Crystal; Symmetry; Case; Theory; Remark; Result
D019 Co3W; P6_3/mmc; Au-for-Co substitution (Au_Co), 1 out of 18; PBEsol; -; "average DOS within approximately ±0.4 eV of the Fermi level 0.848 states/eV per atom; spin polarization ratio near the Fermi energy -5.30 %; total magnetization of the cell 3.637 Bohr magnetons; largest atomic spin magnetic moment 0.312 Bohr magnetons"
BaC2 (barium dicarbide); C2/c; (010) facet, 9.4 Å slab; mBEEF; doubtful: it includes the strain energy of another functional's geometry; surface energy 0.65 J/m2
Al4RhGe; I4_1/amd; (110) facet, 8.4 Å slab; SCAN+rVV10; -; work function Φ 4.42 eV
NbZrHf2S8; Pm; ultrathin sheet, 1-layer slab; HISS+SOC; -; calculated band-gap energy 0.00 eV